r²SCAN+rVV10 run on (0 0 1) AlCu2GaTe4 surface (#121), outermost layer a half-occupied layer of Cu, subsurface 2 Te finished: tensile surface stress τ averaged over in-plane directions = 0.0 N/m
r²SCAN run on Y2Ti3Si4 (P21/c), (010) surface, ending in half a plane of Ti over Si finished: tensile surface stress τ averaged over in-plane directions = 0.5 N/m
r²SCAN run on CrO2 (Pnma), (001) surface, ending in 2 O over Cr finished: tensile surface stress τ averaged over in-plane directions = -0.1 N/m
r²SCAN run on (1 0 1) BCaNRh surface (#129), outermost layer Ca, subsurface Rh finished: tensile surface stress τ averaged over in-plane directions = 1.9 N/m
r²SCAN run on (0 0 1) Ca2GaIn9 surface (#123), outermost layer a half-occupied layer of InGa, subsurface 2 In finished: tensile surface stress τ averaged over in-plane directions = 0.9 N/m
r²SCAN run on CoSi2 (Cmce), (100) surface, ending in half a plane of Si over Co finished: tensile surface stress τ averaged over in-plane directions = 2.2 N/m
r²SCAN run on V6O11 (P-1), (103) surface, ending in 2 O over 2 O and 2 O finished: tensile surface stress τ averaged over in-plane directions = 1.7 N/m
r²SCAN+rVV10 run on (3 1 0) Te5Ti3 surface (#2), outermost layer Te5Ti3, subsurface Te5Ti3 finished: tensile surface stress τ averaged over in-plane directions = -0.1 N/m
r²SCAN run on (0 0 1) C3Gd2Mo2 surface (#12), outermost layer Mo, subsurface C finished: tensile surface stress τ averaged over in-plane directions = 1.2 N/m
r²SCAN run on (1 1 1) Ba2O6TaZr surface (#225), outermost layer a half-occupied layer of Zr, subsurface BaO3 finished: tensile surface stress τ averaged over in-plane directions = -0.7 N/m
r²SCAN run on (0 0 1) AgMg2Sn surface (#123), outermost layer a half-occupied layer of Sn, subsurface Mg finished: tensile surface stress τ averaged over in-plane directions = 0.4 N/m
r²SCAN run on Zr2N (P42/mnm), (001) surface, ending in Zr2N over Zr2N finished: tensile surface stress τ averaged over in-plane directions = 0.9 N/m
r²SCAN run on V8O15 (P-1), (001) surface, ending in O over V2O, O, O and O finished: tensile surface stress τ averaged over in-plane directions = -0.1 N/m
r²SCAN run on (1 0 0) lacunar spinel GaNb4S8 surface, outermost layer 4 S, subsurface 2 Nb finished: tensile surface stress τ averaged over in-plane directions = 1.0 N/m
r²SCAN run on CrAu4 (I4/m), (101) surface, ending in half a plane of Cr over Au finished: tensile surface stress τ averaged over in-plane directions = 1.0 N/m
r²SCAN run on (1 0 0) Ni3Ta surface (#59), outermost layer Ni3Ta, subsurface Ni3Ta finished: tensile surface stress τ averaged over in-plane directions = 2.8 N/m
r²SCAN run on (0001) O12ReTm6 surface (#148), outermost layer 3 O, subsurface 3 O and 3 Tm (remark: 4f levels left out) finished: tensile surface stress τ averaged over in-plane directions = 2.1 N/m
r²SCAN run on (0 1 0) Cu2GeS2Se surface (#44), outermost layer Cu, subsurface S finished: tensile surface stress τ averaged over in-plane directions = -0.7 N/m
r²SCAN+rVV10 run on SnGeTe2 (R-3m), (0001) surface, ending in half a plane of Ge over Te finished: tensile surface stress τ averaged over in-plane directions = 0.0 N/m
r²SCAN run on (1 0 1) Cd2CuInS4 surface (#121), outermost layer a half-occupied layer of Cu, subsurface S finished: tensile surface stress τ averaged over in-plane directions = -0.2 N/m
r²SCAN run on Sc10Ge6C (P-31m), (10-11) surface, ending in Ge over Sc and Sc finished: tensile surface stress τ averaged over in-plane directions = 0.4 N/m
r²SCAN+U run on (10-11) F6MnPt surface (#148), outermost layer a half-occupied layer of Mn, subsurface F finished: tensile surface stress τ averaged over in-plane directions = -0.8 N/m
r²SCAN run on (0 1 0) Ag4Au2Ba3 surface (#12), outermost layer Ag4Au2Ba3, subsurface Ag4Au2Ba3 finished: tensile surface stress τ averaged over in-plane directions = 0.4 N/m
r²SCAN run on (1 0 0) B2Mg3O8Pt surface (#12), outermost layer O, subsurface Mg, O and B finished: tensile surface stress τ averaged over in-plane directions = 2.1 N/m